At the r2SCAN ΔSCF on r2SCAN+rVV10 geometries level, an N atom (bonded to 2 C and Hf; one of 2 alike) of intact adsorbed Hf(NMe2)4 on hydroxylated anatase TiO2(001) surface (4.7 terminal OH/nm²) (coverage 0.78 per nm²) (remark: its lab check passed, but had no case like this; the real surface's full reconstruction is left out; at best metastable, as a reacted form is lower) shows a N 1s core ionization energy (relative to the vacuum level of the surface with no adsorbate, calibrated using one experimental peak) of 402.93 eV.
At the r2SCAN+rVV10 level, the reaction Si-CH3 + HBr → Si-Br + CH4 of one molecule with one Si-CH3 bond in organosilicate glass (SiCOH) with one methyl group to three Si (modelled as Si30C10O55H30) (at one 1.84 Å bond picked for a low product, with the attacked Si bonded to 3 O and 1 C, and the leaving C to 3 H and 1 Si at angles of 111°, 111° and 111° to the bond, with the molecule beside it, before it reacts) (remark: the glass is a bond-switching model) shows a Bader charge on Si at the site of attack of 3.16 e, an atoms-in-molecules (AIM) net charge of the leaving carbon of -0.76 e, a QTAIM charge of the molecule's Br atom of -0.19 e and a net Bader charge on the transferring H of 0.18 e.
At the level of a mean-field microkinetic model on r2SCAN+rVV10//rev-vdW-DF2 (worse than guessing on published processes), thermal ALD of Cu on the (111) face of Cu from [Cu(iPr-amd)]2 (first half-cycle) and O2 (second half-cycle) (doses: 10 Pa for 2 s then 100 Pa for 10 s, with 5 s purges, iPr-amd: N,N'-diisopropylacetamidinate) (remark: this model missed its lab check; the growth of metal is probably false, as such processes give oxides; the precursor already loosens a ligand as it lands; the model has no sink for the precursor's carbon, so any that stays limits growth; saturation is unsure, as dense layers rebuild the surface; no growth of Cu, with solid CuO favoured; that may be false, as this functional puts deposition too far uphill) shows a net Cu atom uptake per ALD cycle at 200 °C of 0.00 atoms/nm².
At the detailed balance with unit sticking on optB88-vdW//rev-vdW-DF2 level, AlClI2 adsorbed on Al-terminated Ni2Al3(10-11) (remark: the same calculation in rev-vdW-DF2 missed its lab check on binding energies) shows a log10(kd/s⁻¹) for desorption at 200 °C of -13.3, a log10(kd/s⁻¹) for desorption at 300 °C of -8.0 and a log10(kd/s⁻¹) for desorption at 400 °C of -4.4.
According to rev-vdW-DF2//r2SCAN+rVV10, the reaction 1/2 Cl2(g) → Cl(surface) on initially bare Au(111), after adsorbing 13.7 Cl per nm² (0.87 nm² cell) (remark: r2SCAN+rVV10 missed its lab check; a rebuilt layer, which a real surface needn't reach) has an avg. reaction energy, zero to current coverage of -0.73 eV and a mean ΔE_rxn from 10.3 nm⁻² up to this coverage of -0.47 eV.
According to r2SCAN+rVV10, the reaction La-O-H* + LaCp3 → La-O-La(C5H5)2* + CpH (next cycle's ligand exchange; following O-H* + LaCp3 → O-La(C5H5)2* + CpH and then O-La(C5H5)2* + H2O → O-La(C5H5)(OH)* + CpH and then O-La(C5H5)(OH)* + H2O → O-La(OH)2* + CpH; the grafted La is bonded to two O and two OH of the surface) on α-cristobalite SiO2(101) with a single-silanol surface concentration of 4.9 × 10¹⁴ cm⁻² (1.63 nm² cell) (remark: the reference surface relaxed to a lower form; the starting fragment isn't quite the equation's) has a post-reaction bond distance R(La-O) of the newly formed bond of 2.32 Å.
According to rev-vdW-DF2//r2SCAN+rVV10, the etch step F(g) → F (on the site's own Si), with none of the surface's bonds parted (the first reaction of F• near the Si-Si back bond of (*Si)3SiCl) on Si(111), with one Cl on each top Si atom (1.15 nm² cell) (remark: not checked against measurements; its electronic state is in doubt) has an E(product) − E(separated reactants) of -3.24 eV.
According to optB88-vdW//rev-vdW-DF2, CH3N(CH2)CH2CH2N(CH3)CH3 on the Al/Co-terminated (110) surface of CoAl at an initial AlCl coverage of 4.4 nm⁻² (0.91 nm² cell) (remark: the same calculation in rev-vdW-DF2 missed its lab check on clean surfaces) has a reaction energy to form it from the gases CH4, NH3 and H2 of 4.82 eV and a change in E_ads with respect to the pristine surface (positive = less strongly bound) of 0.11 eV.
At the ωB97M-V/SMD//B3LYP-D4 level, Si-C scission of SiF3-CH2F by F⁻ in water, modelling a low-k film before or after plasma exposure (3 further explicit waters, etchant at 1 mol/L, associative path) (remark: this method missed its lab check; no saddle was found, so a constrained structure stands in for it) shows an Eel(TS1, Si-F formation) − Eel(separated reactants) of -26.4 kJ mol⁻¹.
At the rev-vdW-DF2 on r2SCAN+rVV10 geometries level, the reaction Ge-Se + CH3OH → Ge-OCH3 + H-Se of one molecule with one Ge-Se bond in a-GeSe (at one 2.41 Å bond picked for a low transition state and for a low product, with the attacked Ge bonded to 1 Se and 3 Ge, and the leaving Se to 2 Ge at an angle of 113° to the bond) (remark: barely checked against measurements; a learned potential made the glass; probably about 0.2 eV too low, to judge by coupled cluster on molecules; the attacked bond doesn't fully break) shows a TS energy (relative to the isolated molecule and bare glass) of 0.71 eV and a barrier to reaction from the molecule's energetically most favourable state beside the bond of 1.41 eV.
According to CCSD(T)//ωB97X-D3(BJ), the gas-phase dissociation RuCpEt → RuCp + C2H5 (remark: not checked against measurements; some of this molecule's thresholds have a large triples correction) has a bond strength (BDE, 0 K) of 3.30 eV.
According to DFT-HSE06, an interstitial C atom (C_i) in tetragonal ordered AlSb0.5As0.5 in P-4m2 (an ordered alloy) (remark: a lower state may be missing; this method missed its lab check on levels) has a zero-phonon energy for hole capture at a centre of charge -1 of 0.95 eV, a relaxation energy E_rel (hole capture, initial charge -1) of 0.39 eV, a mean phonon energy ħω for hole capture at q = -1 of 35 meV, a classical barrier height Eb for nonradiative h⁺ capture at q = -1 of 0.20 eV, a peak photon energy emitted if hole capture by the -1 charge state is radiative of 0.56 eV and an emission bandwidth at 300 K for hole capture by a center of charge -1 of 0.36 eV.